Calculated properties

1. the aqueous cleavage of the Si-O bond of SiF3-OSi(CH3)3 (a cluster model of a silylated oxide or low-k film) by F⁻, 3 further explicit waters, etchant at 1 mol/L, associative path: ωB97M-V/C-PCM//B3LYP-D4 (remark: this method missed its lab check) relative Gibbs energy of the post-reaction complex (25 °C, separated reactants as zero) -14.8 kJ mol⁻¹
2. decomposition of Ta(N(CH3)2)3* to Ta(N(CH3)2)2* and N(CH3)2* on the silicon-terminated (10-12) surface of TaSi2: optB88-vdW//rev-vdW-DF2 (remark: the same calculation in rev-vdW-DF2 missed its lab check; the barrier may be too low, as DFT didn't follow the whole path) forward barrier Ea,fwd, referenced to the adsorbed reactant 0.45 eV
3. dissociative ionization of gaseous CF3CO into CF3C + O⁺ + 2 e⁻ by electron impact, parent molecule: trifluoroacetyl radical: CCSD(T)//ωB97X-D3(BJ) (remark: not checked against measurements) thermochemical reaction threshold ΔE(0 K) 21.47 eV
4. amorphous HfO2 with 6.7×10¹⁴ OH/cm², Hf(NO3)4 adsorbed, surface cell area 1.19 nm², p = 10 Pa: transition-state theory on ωB97M-V//r2SCAN+rVV10 (remark: not checked against measurements; a lower, reacted state exists; one patch of a glass that a learned potential made) log10 of the equilibrium site occupancy (fraction of sites) by the intact molecule at 250 °C, neglecting reactions 0.0